Simulation summary

| compound | symmetry | case | theory | remark | result | experiment |
|---|---|---|---|---|---|---|
| WC-type NbN | P-6m2 | - | r2SCAN+rVV10 | - | shear modulus 229 GPa; Young's modulus 561 GPa | NbN (phase not stated): shear modulus = 156 GPa (isotropic average); NbN (ε, hexagonal, P63/mmc): Young's modulus = 483.4 GPa |
| tetragonal Zn2Pd6Na | P4_2/mnm, no. 136 | - | DFT-r2SCAN | - | V/N 14.9 Å^3/atom | - |
| tetragonal Sn2CdBeP4 | I-42m, no. 121 | - | DFT-HSE06 | - | formation energy from the elements -0.21 eV/atom | - |
| TmPd6Bi | P4/mmm | - | DFT-r2SCAN | 4f levels left out | calculated E_gap 0.00 eV | - |
| orthorhombic Sn4Rh2Ca | Pnma, no. 62 | - | DFT-r2SCAN | - | bulk modulus K 97 GPa | - |
| monoclinic Ni7Zr2 | C2/m, no. 12 | (130) facet, no spin | DFT-r2SCAN | - | surface energy γ 2.36 J/m^2 | - |
| CsCd4As3 | P4/mmm | - | r2SCAN+rVV10 | - | D_calc 6.14 g/cm3; formation energy ΔE_cp relative to the most competing phases -12 meV/atom; cohesive energy 2.27 eV/atom | - |
| rhombohedral Al7Cu2Y3 | R-3m, no. 166 | (02-21) facet | DFT-r2SCAN | - | r2SCAN molecular adsorption energy of H2 -0.20 eV | - |